DFT results

At the PBE level, Sr<sub>2</sub>MgReO<sub>6</sub> [Fm-3m] shows a net moment of 0.10 μB per atom.
At the r2SCAN level, Nb<sub>3</sub>Ru<sub>3</sub>SnGeSi<sub>2</sub> [Pm] shows a mean distance from the Ru site to its first shell of neighbours of 2.541 Å.
At the MACE-MPA-0 (machine-learned potential) level, Ga4C [R-3m] (+1% biaxial strain in the (0001) plane, other dimensions held) shows an energy relative to the unstrained cell of 0.893 meV/atom and a mean in-plane stress, positive in tension of 0.722 GPa.
According to r2SCAN, IrRhCo<sub>2</sub> [P2/m] has a net moment of 1.35 μB per atom.
According to PBEsol, Nb2W2As3P5 [Cm] (-2% uniaxial strain along [010]) (remark: doubtful: the average over energy may be far from the value at the Fermi level itself, and can even change the other way) has a density of states within about 0.4 eV of the Fermi level of 0.277 states/eV per atom.
At the rev-vdW-DF2 level, WMo2Se6 [P3m1] shows a computed smallest direct gap of 1.304 eV.
According to PBEsol, strontium [Fm-3m] has a computed band gap of 0.00 eV. In the lab, it shows a band gap of 0 eV (fcc, a metal, no gap).
According to SevenNet-l3i5 (machine-learned potential), Cu<sub>3</sub>Co [Cmmm] has a volume of 11.6 Å³ per atom.
At the PBE level, Nb<sub>5</sub>N<sub>6</sub> [P6<sub>3</sub>/mcm] (-1.6% biaxial strain parallel to (10-10)) (remark: doubtful) shows an energy relative to the unstrained cell of 10.23 meV/atom.
According to PBEsol, MnFeNiO<sub>4</sub> [Imma] has a longest distance from Fe to its first shell of neighbours of 1.897 Å.
At the HSE06@PBE level, ordered Ga<sub>0.5</sub>Al<sub>0.5</sub>As [Pmn2<sub>1</sub>] shows a computed band gap of 1.64 eV.
At the PBE level, Ga3Al3N5As [Cm] (+1% biaxial strain in the (001) plane) shows a density of states within about 0.4 eV of the Fermi level of 0.045 states/eV per atom, an energy relative to the unstrained cell of 2.135 meV/atom and a mean in-plane stress, positive in tension of 2.697 GPa.
At the WC level, CaPbHf<sub>2</sub>O<sub>6</sub> [Pmm2] (remark: doubtful) shows a hole mass (harmonic mean over directions) of 2.117 m_e.
According to GW (G₀W₀@PBE), lithium chloride [Fm-3m] (in the LiBr lattice) has a computed band gap of 8.05 eV. In the lab, unstrained LiCl (Fm-3m) shows a band gap of 9.33 eV.
At the PBEsol level, W4MoN5 [P-6m2] (+2% uniaxial strain along [0001]) shows a density of states within about 0.2 eV of the Fermi level of 0.568 states/eV per atom, an energy relative to the unstrained cell of 6.969 meV/atom and a uniaxial stress, positive in tension of 11.10 GPa.
At the PBE level, Sb<sub>4</sub>GaVO<sub>10</sub> [Cm] (-1.6% biaxial strain parallel to (001)) shows a lattice constant a of 5.337 Å, a lattice constant b of 16.14 Å, a lattice constant c of 5.579 Å, a density of 5.303 g/cm³, a mean distance to the nearest neighbour of 1.901 Å and a shortest distance from V to its first shell of neighbours of 1.720 Å.